[PBE0-D3(BJ)] gaseous SeH(OtBu): permanent dipole moment = 1.58 D, HOMO energy level = -6.59 eV, calculated energy difference between the LUMO and the HOMO = 5.62 eV, zero-point energy (ZPE) = 350.0 kJ/mol, standard entropy S° at 298 K = 377 J/(mol K), harmonic frequency of the strongest IR band = 1209 cm^-1
[scalar-relativistic r2SCAN] isolated neutral K–Rb atom pair, sign convention: + for a positive Rb end, state: lowest found: μ(R = 0.25 Å) = 2.51 D, μ(R = 0.3 Å) = 1.89 D, μ(R = 0.35 Å) = 1.25 D, μ(R = 0.4 Å) = 0.90 D, μ(R = 0.45 Å) = -1.13 D, μ(R = 0.5 Å) = -0.81 D
[ωB97X-D3(BJ)] gaseous Hf(CH2SiH2CH2SiH2CH3)(MeCp)2(CH3): permanent dipole moment = 2.41 D
[PBE0-D3(BJ)] gaseous BiH2Me: permanent dipole moment = 0.93 D, HOMO energy level = -7.19 eV, calculated energy difference between the LUMO and the HOMO = 6.60 eV, zero-point energy (ZPE) = 126.9 kJ/mol, standard entropy S° at 298 K = 294 J/(mol K), harmonic frequency of the strongest IR band = 1815 cm^-1
[ωB97M-V without VV10//ωB97X-D3(BJ)] gaseous GaMe2(CF3), name: dimethyl(trifluoromethyl)gallium: total dipole moment = 3.36 D
[rev-vdW-DF2] gaseous Ru(C6H5O)(C5H5) (C6H5O has SMILES [O-]C=C1C=CC=C1), from the crystal with space group P212121, 4 formula units per primitive cell, hypothetical packing copied from the Fe analogue: total dipole moment = 4.17 D, lowest harmonic frequency = 28 cm^-1, average Ru-C bond distance = 2.184 angstrom
[PBE0-D3(BJ)] gaseous WCl2(OH)4: permanent dipole moment = 2.12 D, HOMO energy level = -8.40 eV, calculated energy difference between the LUMO and the HOMO = 4.82 eV, zero-point energy (ZPE) = 152.8 kJ/mol, standard entropy S° at 298 K = 428 J/(mol K), harmonic frequency of the strongest IR band = 654 cm^-1
[PBE0-D3(BJ)] gaseous TiH(OMe)3: permanent dipole moment = 2.70 D, HOMO energy level = -7.74 eV, calculated energy difference between the LUMO and the HOMO = 7.01 eV, zero-point energy (ZPE) = 345.5 kJ/mol, standard entropy S° at 298 K = 454 J/(mol K), harmonic frequency of the strongest IR band = 1208 cm^-1